Simulation summary

Q: What does DFT-PBEsol give for intermetallic MgIn3Sc4Ni2 [No. 38]?
A: The E_f is -0.36 eV atom⁻¹.

Q: What does DFT-r2SCAN give for cadmium orthosilicate (Cd2SiO4) [No. 12]?
A: The ε(0) is 38.4.

Q: What does BEEF-vdW give for Ca2Y2AgAuTe6 [Amm2]?
A: The E_f is -1.13 eV atom⁻¹.

Task: estimate the HSEsol result for Ru4Zn3NiP4 [P-43m] (remark: without LO-TO splitting).
Answer: highest optical phonon frequency at Γ 406 cm⁻¹

Q: What does BLYP give for LaSe2 [Immm] (+2.25% biaxial strain in the (010) plane)?
A: The calculated lowest direct bandgap is 1.458 eV.

Task: estimate the DFT-HSE06 result for Hf3Se6TaTe2 [No. 10] (remark: doubtful: it includes the strain energy of another functional's geometry).
Answer: E_f -1.23 eV atom⁻¹

Q: What does PBEsol+D3(BJ) give for Cd5Se2Te3 [No. 160] (remark: doubtful: it includes the strain energy of another functional's geometry)?
A: The E_f is -0.32 eV atom⁻¹.

Q: What does LDA (VWN) give for antiperovskite HgMn3N (remark: not the ground state)?
A: The DOS near E_F (about ±0.2 eV) is 0.866 states/eV per atom, the electron spin polarization in an energy window around E_F is -37.60 % and the highest spin magnetic moment among all atomic sites is 2.908 μ_B.

Task: estimate the DFT-PBEsol result for Cd5Se3Te2 [No. 12].
Answer: E_f -0.38 eV atom⁻¹

Q: What does HSE06+D3(BJ) give for vanadium diselenide (VSe2) [No. 186]?
A: The E_f is -0.83 eV atom⁻¹.

Task: estimate the DFT-HSE06 result for SrPdGe3 (strontium palladium germanide) [No. 107].
Answer: DOS near E_F (about ±0.2 eV) 0.322 states/eV per atom

Q: What does PET-OMat-S (machine-learned potential) give for BaLaNi2As2 (barium lanthanum nickel arsenide) [No. 164]?
A: The volume is 22.6 Å³ per atom.

Task: estimate the DFT (LDA) result for WSSe [P-3m1] (-1.6% biaxial strain in the (0001) plane).
Answer: volume 18.0 Å³ per atom

Q: What does DFT-r2SCAN give for Rb3AuBr2 (rubidium gold bromide) [No. 71]?
A: The ε(0) is 5.1.

Task: estimate the DFT (LDA) result for GaInS2Se [No. 8].
Answer: volume 23.4 Å³ per atom

Task: estimate the MACE-MPA-0 (machine-learned potential) result for GeSiSn [No. 164] (remark: without LO-TO splitting).
Answer: highest optical phonon frequency at Γ 361 cm⁻¹